CsPaIrO6 [Imma] by DFT (r2SCAN) => electron effective mass me* along the a direction 0.45 m0, effective mass of electrons along the crystallographic c axis 2.2 m0, electron m* (∥ b) 3.7 m0
Ba3GdScS6 [R-3c] by r²SCAN+rVV10 => electron effective mass in the ab plane 8.6 m0, effective mass of electrons along the crystallographic c axis 0.38 m0
Rb2VCl6 [Immm] by r²SCAN+U+rVV10 => electron effective mass me* along the a direction 1.4 m0, electron m* (∥ b) 2.7 m0, effective mass of electrons along the crystallographic c axis 10 m0
La7GdO12 [I2_12_12_1] by DFT (r2SCAN) => electron m* (∥ b) 0.72 m0, electron effective mass me* along the a direction 0.74 m0, effective mass of electrons along the crystallographic c axis 0.74 m0
Ca2NCl [R-3m] by DFT (r2SCAN) => electron effective mass in the ab plane 0.60 m0, effective mass of electrons along the crystallographic c axis 0.61 m0
MgPdCm2O6 [P21/c] by DFT (r2SCAN) => electron m* (∥ b) 2.0 m0, electron effective mass at 9° from the normal to the ab plane 3.5 m0, effective electron mass at 9° to the a direction 3.8 m0
P2N7H12Cl [P-1] by r²SCAN+rVV10 => effective electron mass at 18° to the a direction 0.48 m0, me* at 11° from [1−11] 0.49 m0, me* at 15° from [011] 0.53 m0
Tl2Sr3Br8 [C2/m] by r²SCAN+rVV10 => electron m* (∥ b) 0.43 m0, electron effective mass at 10° from the normal to the ab plane 0.48 m0, effective electron mass at 10° to the a direction 0.88 m0
CuGaF6 [C2/m] by r²SCAN+rVV10 => electron effective mass me* along the a direction 6.0 m0
C13H11NO3S [P-1] by r²SCAN+rVV10 => electron effective mass at 3° from the normal to the bc plane 3.3 m0, me* at 4° from [011] 6.4 m0, me* at 3° from [01−1] 31 m0
InGaBr2 [P21/m] by r²SCAN+rVV10 => electron m* (∥ b) 0.17 m0, effective mass of electrons along the crystallographic c axis 0.29 m0, effective mass of electrons normal to the (100) plane 0.43 m0
TiBr2Cl [Amm2] by r²SCAN+U+rVV10 => electron effective mass me* along the a direction 4.0 m0, electron m* (∥ b) 16 m0, effective mass of electrons along the crystallographic c axis 28 m0
EuAsO2I [P21/m] by DFT (r2SCAN) => electron m* (∥ b) 0.39 m0, me* at 5° from [10−1] 1.4 m0, me* at 7° from [101] 7.1 m0
BaSb2B4O12 [C2/c] by DFT (r2SCAN) => electron m* (∥ b) 0.61 m0, electron effective mass at 15° from the c axis 0.63 m0, electron effective mass at 15° from the normal to the bc plane 1.0 m0
NaCe2TaO6 [P2_1/c] by r²SCAN+U => electron effective mass at 20° from the normal to the bc plane 2.8 m0, electron m* (∥ b) 3.0 m0, electron effective mass along [10−1] 26 m0
Cr2P2O7 [C2/m] by r²SCAN+U => electron effective mass at 24° from the normal to the ab plane 1.5 m0, electron m* (∥ b) 2.1 m0, me* at 3° from [10−1] 28 m0
PbMgNiO4 [Imma] by r²SCAN+U => effective mass of electrons along the crystallographic c axis 0.31 m0, electron m* (∥ b) 0.33 m0, electron effective mass me* along the a direction 0.36 m0
Fe(SCN)2 [C2/m] by r²SCAN+rVV10 => electron effective mass me* along the a direction 1.5 m0, electron m* (∥ b) 9.6 m0, effective mass of electrons along the ab-plane normal 46 m0
C18H8Ag3N3O3 [C2/c] by r²SCAN+rVV10 => electron effective mass at 16° from the normal to the bc plane 1.6 m0, electron m* (∥ b) 5.9 m0, electron effective mass at 16° from the c axis 6.2 m0
Ba7Fe6S14 [C2/c] by r²SCAN+rVV10 => effective electron mass at 6° to the a direction 17 m0, electron m* (∥ b) 21 m0
CsRbPdF4 [Pmmm] by DFT (r2SCAN) => electron m* (∥ b) 3.0 m0, effective mass of electrons along the crystallographic c axis 4.7 m0
Li2Tl2USe4 [C2/m] by r²SCAN+rVV10 => electron m* (∥ b) 2.5 m0, electron effective mass at 6° from the c axis 3.2 m0, electron effective mass at 6° from the normal to the bc plane 5.9 m0
Li2TlMnBr6 [R-3] by r²SCAN+U+rVV10 => electron effective mass in the ab plane 0.97 m0, effective mass of electrons along the crystallographic c axis 16 m0
Ag2ZnSeBr2 [Cmc2_1] by r²SCAN+rVV10 => effective mass of electrons along the crystallographic c axis 0.18 m0, electron m* (∥ b) 0.22 m0, electron effective mass me* along the a direction 0.26 m0
C9H9NO2 [P-1] by r²SCAN+rVV10 => electron effective mass at 22° from the normal to the bc plane 1.3 m0, me* at 21° from [01−1] 2.6 m0, me* at 12° from [011] 24 m0
C11H7NO2 [P-1] by r²SCAN+rVV10 => electron effective mass along [1−10] 5.5 m0, electron effective mass at 7° from the c axis 9.1 m0, me* at 14° from [110] 33 m0
Cs2Rb3IO6 [C2/m] by DFT (r2SCAN) => electron effective mass at 7° from the normal to the bc plane 0.45 m0, electron effective mass at 7° from the c axis 0.47 m0, electron m* (∥ b) 0.51 m0
Ag3IrF7 [Cm] by DFT (r2SCAN) => electron effective mass at 2° from the normal to the ab plane 8.4 m0, electron m* (∥ b) 12 m0, effective electron mass at 2° to the a direction 19 m0
RbGdZnS3 [Cmcm] by r²SCAN+rVV10 => electron effective mass me* along the a direction 1.0 m0, effective mass of electrons along the crystallographic c axis 2.3 m0, electron m* (∥ b) 3.7 m0
CsYI4 [C2/c] by r²SCAN+rVV10 => electron effective mass at 7° from the c axis 1.1 m0, electron m* (∥ b) 3.8 m0, electron effective mass at 7° from the normal to the bc plane 5.3 m0
AgAlBr4 [P-42c] by r²SCAN+rVV10 => electron effective mass in the ab plane 0.36 m0, effective mass of electrons along the crystallographic c axis 0.33 m0
MnSnBr4 [C2/m] by r²SCAN+U+rVV10 => effective mass of electrons along the crystallographic c axis 0.40 m0, electron m* (∥ b) 0.47 m0, effective mass of electrons normal to the (100) plane 11 m0